## Ru₂Rh₃Pt₄ [C2/m]
PBEsol results
density of states within about 0.2 eV of the Fermi energy: 1.223 states/eV per atom
Hill-averaged shear modulus G_H: 150.7 GPa
aggregate Young's modulus Y (VRH): 387.3 GPa
Poisson's ratio (Hill): 0.285
v_L (polycrystal): 5.453 km/s
aggregate shear-wave velocity V_S: 2.989 km/s

## ThAu₂Si₂ [I4/mmm]
MS0 results
density of states within about 0.2 eV of the Fermi energy: 0.302 states/eV per atom

## HfTiSe4 [C2/m], sheet, 2 layers
rev-vdW-DF2 results
density of states within about 0.2 eV of the Fermi energy: 0.188 states/eV per atom

## Ni₆Zn₂N(111) slab [Fm3̄m], 16.6 Å film
r²SCAN results
density of states within about 0.2 eV of the Fermi energy: 0.500 states/eV per atom

## tin carbide(112̄0) slab [R3̄m], 7.1 Å film
LDA results
density of states within about 0.2 eV of the Fermi energy: 0.163 states/eV per atom

## AgInSn [F-43m]
LDA results
density of states within about 0.2 eV of the Fermi energy: 0.405 states/eV per atom
Fermi velocity averaged over the Fermi surface: 11.64 10⁵ m/s

## ScZr₄N₅(110) slab [I4/m], 15.2 Å film
r²SCAN results
density of states within about 0.2 eV of the Fermi energy: 0.300 states/eV per atom

## ScPdGa [P-6m2]
HSE06 results
density of states within about 0.2 eV of the Fermi energy: 0.425 states/eV per atom
Fermi velocity averaged over the Fermi surface: 5.865 10⁵ m/s

## SrCa₂Cu₉(100) slab [C2/m], 8.4 Å film
r2SCAN+D3(BJ) results
remark: doubtful: the k-mesh, or the interpolation on it, may be too coarse
density of states within about 0.2 eV of the Fermi energy: 0.378 states/eV per atom

## CoPtCu [P4mm], (110) surface, 3.8 Å film
r2SCAN+rVV10 results
density of states within about 0.2 eV of the Fermi energy: 0.634 states/eV per atom
spin polarisation in the vicinity of the Fermi level: -44.99 %
maximum atom-resolved spin moment: 2.215 μB

## MgTi₄InN₂(112̄0) slab [P6̄m2], 7.6 Å film
HISS results
density of states within about 0.2 eV of the Fermi energy: 0.452 states/eV per atom

## Ba2NiO4 [I4/mmm]
HSE06 results
remark: doubtful: the average over energy may be far from the value at the Fermi level itself, and can even change the other way
density of states within about 0.2 eV of the Fermi energy: 0.257 states/eV per atom